Calculated properties

According to HSE, W on the Ga site (W_Ga) in β-Ga2O3 (site 4i at 0.34 0 0.19) has a free-to-bound emission linewidth at 300 K (electron capture in charge state +3) of 0.73 eV.
According to r²SCAN, the (101) face of tetragonal YMnRuGe2 (yttrium manganese ruthenium germanide) (I-4m2) (outermost layer Mn, subsurface Ge and, on the other side, outermost layer Y, subsurface Ru) has an average surface energy of 1.73 J m⁻² and an average of the principal surface stresses (mean of both faces, tension positive) of 0.5 N/m.
According to HSE, the (101) surface of U(P2S6)2 (I41/a) (ending in 2 S over S and P, from the bulk band edges) has an ionization energy of 7.33 eV.
At the r2SCAN+rVV10 level, antiperovskite PbSr3O(100) (outermost layer Sr2O, subsurface SrPb) shows a work function φ of 2.93 eV.
According to HSE, tetragonal NiSb2O4(110) (P4_2/mbc) (outermost layer O, subsurface Sb and O, from the bulk band edges) has an electron affinity of 4.00 eV.
At the r²SCAN level, T2-Mo5SiB2(101) (outermost layer Mo, subsurface Si) shows a work function φ of 4.00 eV.
At the r2SCAN with HSE06 band edges level, Be on the B site (Be_B) in beta-CaB4O7 (site 4b at 0.25 0.82 0.02) (remark: further charges may be stable) shows a no. of unpaired electrons for defect charge 0 of 1 and a no. of unpaired electrons for defect charge -1 of 0.00.
At the r²SCAN level, a configurationally random alloy of Cu2Ti0.5La0.5In (Fm-3m) shows an average first-neighbour Cu–Ti interatomic distance of 2.69 Å and an average first-neighbour Cu–La interatomic distance of 3.02 Å.
According to r2SCAN with HSE06 band edges, interstitial Cu in Cu4Zr7S16 (R3m) (in the growth that favours it most) (remark: Its formation energy is below zero at every Fermi level, so either the crystal takes up this defect in bulk, or a competing phase that would limit it isn't listed) has a ΔHf (EF = E_VBM + Eg/2) of -0.81 eV.
According to r²SCAN, cubic intermetallic Ti6AuGa(100) (Pm-3) (outermost layer Ti, subsurface Ti2Au and, on the other side, outermost layer Ti2Ga, subsurface Ti) has an average surface energy of 1.98 J m⁻² and an average of the principal surface stresses (mean of both faces, tension positive) of 1.4 N/m.
According to DD-RSH-CAM, the S vacancy (V_S) in monoclinic ordered AgInSe0.5S1.5 (C2) (site 2b at 0 0.25 0.5) (remark: further charges may be stable) has a trap level Et − Ev (0/2+) of 0.60 eV and a trap depth Ec − Et (0/2+) of 1.18 eV.
According to HSE, the Se–C complex (Se_S–C_S) in 2H-MoS2 (remark: C_S–Se_S(-2) has its parts in two layers; shallow levels aren't counted) has a lowest stable net charge of -2 e.
According to r2SCAN+U, the (100) surface of Ni2Mn3O8 (C2/m) (ending in Ni over 4 O, from the bulk band edges) has an electron affinity of 4.01 eV.
At the r2SCAN+U level, the (010) surface of YMoO4 (C2/c) (ending in 2 O over Y) shows a surface energy γ of 0.87 J m⁻².
At the r2SCAN+rVV10 level, rhombohedral intermetallic Ca2PtGa (R3m) shows a volume per atom of 28.5 Å^3/atom.
According to r2SCAN with HSE06 band edges, Sn on the In site (Sn_In) in triclinic ordered In0.25Ga1.75O3 (P-1) has a trap level Et − Ev (0/+) of 3.90 eV and a trap depth Ec − Et (0/+) of 0.03 eV.
According to HSE, the (132) face of orthorhombic MgCd2Se3 (magnesium cadmium selenide) (Imm2) (outermost layer MgCd2Se3, subsurface MgCd2Se3, from the bulk band edges) has an electron affinity of 4.31 eV.
At the HSE level, rhombohedral PtSe2 (platinum selenide) (R-3m) shows a calculated monolayer band gap of 1.93 eV.
At the r2SCAN+rVV10 with HSE06 band edges level, the P vacancy (V_P) in triclinic NaP15 (sodium phosphide) (P-1) (site 2i at 0.11 0.91 0.35, in the growth that favours it most) (remark: further charges may be stable) shows a ΔHf (EF = E_VBM + Eg/2) of 1.48 eV.
According to r2SCAN+rVV10 with HSE06 band edges, O on the Cl site (O_Cl) in monoclinic BaPtCl6 (barium platinum chloride) (C2/c) (site 8f at 0.2 0.49 0.5, in equilibrium with the phases into which the crystal would decompose) has a ΔHf (EF = E_VBM + Eg/2) of 1.63 eV.
According to r²SCAN, the neutral O vacancy (V_O) in rhombohedral BiBaO3 (O-rich) has a ΔEf without atomic relaxation of 2.81 eV and a Δμ_tot of 0.0 μB.
At the r2SCAN with HSE06 band edges level, a Cl interstitial (Cl_i) in ZB GaAs (in the growth that favours it most) shows a defect formation energy ΔHD,q (q = +1, EF = EV) of 2.69 eV and a defect formation energy ΔHD,q (q = -1, EF = EV) of 4.58 eV.
According to r²SCAN, the neutral Mg vacancy (V_Mg) in cubic La6Mg23P (lanthanum magnesium phosphide) (Fm-3m) (site 4a at 0 0 0, Mg-rich) has a ΔEf without atomic relaxation of 1.12 eV.
At the r2SCAN with HSE06 band edges level, an Y-on-Rb antisite (Y_Rb) in rhombohedral RbYO2 (rubidium yttrium oxide) (R-3m) (remark: further charges may be stable) shows a no. of unpaired electrons for defect charge +2 of 0.00, a no. of unpaired electrons for defect charge +1 of 1 and a no. of unpaired electrons for defect charge 0 of 2.